formula & symmetry & case & method & remark & result \\
\hline
Sb3Se2S & No. 1 & - & HSE06+D3(BJ) & - & mean density of states in a window of roughly ±0.4 eV centred on EF 0.067 states/eV per atom \\
YScO3 & R-3 & (10-11) surface, 9.1 Å film & DFT-HSE06 & - & CBM depth below vacuum 1.23 eV \\
Au4Cu2Zn3 & - & (001) thin film, film thickness ~12 Å, plane indexed on the ordered lattice & HISS & - & computed bandgap energy 0.00 eV \\
La6ZnIn & No. 139 & (100) face, 10.6 Å thick layer & DFT-r2SCAN & - & workfunction 2.94 eV \\
MnNi4Ge & C2/m & (100) surface, 15.0 Å film & HSEsol & doubtful: it includes the strain energy of another functional's geometry & E_surf 1.89 J/m^2 \\
Cs3RbSe12 & No. 1 & - & DFT-r2SCAN & - & hole effective mass mh* harmonically averaged over directions 2.460 m₀; ΔE_mix vs. P-1 CsSe3 and P-1 RbSe3 0.895 meV/atom \\
TaNbCrRu & No. 99 & (110) face, 4.4 Å thick layer & DFT-r2SCAN & - & net magnetic moment μ 0.49 Bohr magnetons per atom \\
MgInBi & No. 62 & (010) face, 10.0 Å thick layer & DFT-HSE06 & doubtful: it includes the strain energy of another functional's geometry & E_surf 0.44 J/m^2 \\